r2SCAN meta-GGA gives anti-Ruddlesden–Popper Ca$_{4}$As$_{2}$O [I4/mmm, #139] a net spin moment of 0.00 μB/atom. r2SCAN+D4 predicts that ScGaS$_{3}$ [P$\bar{3}$m1, #164] has a net spin moment of 0.00 μB/atom. r2SCAN meta-GGA gives LaIrZnGe$_{2}$ [P4/nmm, #129] a net spin moment of 0.00 μB/atom. r2SCAN meta-GGA predicts that zircon-type TmVO$_{4}$ (remark: 4f moments left out) has a net spin moment of 0.00 μB/atom. vdW-DF3-opt2 predicts that YGaCl [P$\bar{3}$m1, #164] has a net spin moment of 0.00 μB/atom. r2SCAN meta-GGA predicts that Rh$_{7}$Ga$_{8}$ [I4/mmm, #139] has a net spin moment of 0.00 μB/atom. r2SCAN+rVV10 predicts that Na$_{2}$PbCl$_{6}$ [P$\bar{3}$1m, #162] has a net spin moment of 0.00 μB/atom. r2SCAN+rVV10 gives LaNiSnH [Pnma, #62] a net spin moment of 0.00 μB/atom. r2SCAN+rVV10 gives Ba$_{3}$MgSe$_{2}$S$_{3}$ [P6$_{3}$/mcm, #193] a net spin moment of 0.00 μB/atom. r2SCAN+D4 predicts that CdI [C2/m, #12] has a net spin moment of 0.00 μB/atom. r2SCAN meta-GGA gives La2Ni2Si [I4/mmm] a net spin moment of 0.00 μB/atom. r2SCAN meta-GGA predicts that Hf$_{3}$In$_{2}$N$_{2}$ [R$\bar{3}$m, #166] has a net spin moment of 0.00 μB/atom.